DFT results

When the gas-phase dissociative electron attachment e⁻ + GaCpMe2 → GaCpMe + CH3⁻ is calculated with PBE0-D3(BJ)//ωB97X-D3(BJ) (remark: not checked against measurements), the thermochemical threshold energy at 0 K is 3.11 eV. When a freestanding 10-cation-layer (010) slab cleaved from bulk C2/m β-Ga₂O₃ (indexed with a = 12.2 Å, b = 3.0 Å, c = 5.8 Å, coverage of 10 H₂O per 69 Å² on each surface) is calculated with r²SCAN+rVV10 (remark: not checked against measurements), the spacing between cation layers 1 and 2 (counted from the surface, mean of both faces) is 1.558 Å, the spacing between cation layers 2 and 3 (counted from the surface, mean of both faces) is 1.505 Å, the spacing between cation layers 3 and 4 (counted from the surface, mean of both faces) is 1.532 Å, the spacing between cation layers 4 and 5 (counted from the surface, mean of both faces) is 1.509 Å and the spacing between cation layers 5 and 6 (counted from the surface, mean of both faces) is 1.529 Å. When the reaction SiH2Cl2(g) + H* → SiHCl2* + H2(g) (exchange with a surface group; the two bonds swap partners) at a surface Ge atom on H-covered Ge(001)-2×1 (2.56 nm² cell) is calculated with RPBE//r²SCAN+rVV10 (remark: not checked against measurements; a lower path may exist), the activation barrier (from the adsorbed state) is 2.23 eV, the transition-state energy (relative to the separated reactants) is 2.48 eV, the reverse barrier (from the adsorbed products) is 2.31 eV and the overall barrier (largest rise from any state to a later one, desorption included) is 2.48 eV. We ran PBEsol ΔSCF on r²SCAN+rVV10 geometries on a C atom (bonded to 3 H and Ga; C-Ga 2.00 Å) of intact adsorbed GaMe3 on pristine iridium (111) substrate (at a coverage of 0.98/nm²) (remark: not checked against measurements; at best metastable, as a reacted form is lower) and found that its core-level C 1s binding-energy shift (relative to C bonded to 3 H and Ga in gaseous GaMe3, after adding the adsorbate-free surface's work function) is -0.82 eV. We ran HSE06 hybrid DFT on nickel cobalt sulphide (NiCo₂S₄) (space group Fd3̄m) (r2SCAN lattice parameters and atomic positions) and found that its product ρλ of resistivity and mean free path (constant mean free path) is 19.9 ×10⁻¹⁶ Ω m². When a (001) superlattice composed of the perovskites SrTiO₃ and SrZrO₃ (alternating 1 and 1 cation planes, zero stress) is calculated with r²SCAN+rVV10 (remark: not checked against measurements), the energy relative to 0.5 perovskite SrTiO3 + 0.5 perovskite SrZrO3 is 72.3 meV per formula unit. We ran r2SCAN meta-GGA on phosphorus substituting for silicon neighboring fluorine substituting for oxygen (P_Si–F_O) in sinoite (disilicon dinitride oxide) (in the q = -2 charge state) (remark: such values missed their lab check; the frozen core may make Si's shifts 10 to 20% too large) and found that its initial-state Si 2p binding-energy shift from the perfect crystal (one atom 2.7 Å from the defect's centre, the lower in value of 2 sorts there) is -1.89 eV, its initial-state Si 2p binding-energy shift from the perfect crystal (one atom 2.7 Å from the defect's centre, the higher in value of 2 sorts there) is -1.40 eV, its initial-state Si 2p binding-energy shift from the perfect crystal (one atom 3.0 Å from the defect's centre) is -1.62 eV, its initial-state Si 2p binding-energy shift from the perfect crystal (one atom 3.1 Å from the defect's centre, the lower in value of 2 sorts there) is -2.31 eV, its initial-state Si 2p binding-energy shift from the perfect crystal (one atom 3.1 Å from the defect's centre, the higher in value of 2 sorts there) is -1.46 eV and its initial-state Si 2p binding-energy shift from the perfect crystal (one atom 3.2 Å from the defect's centre) is -2.22 eV. We ran LAK + Landauer transport on Mg at the (101̄2)[12̄10] symmetric tilt grain boundary in hcp Ru (substituted for Ru, areal solute concentration 2.92 atoms/nm²) (remark: the same calculation in r2SCAN missed its lab check on pure metals' clean boundaries; may not be converged) and found that its specific resistance added to the clean boundary's is 0.074 fΩ m², its specific resistance is 0.624 fΩ m², its mean electron reflection probability is 52.1 % and its Landauer conductance per area is 0.8355 ×10¹⁵ S/m².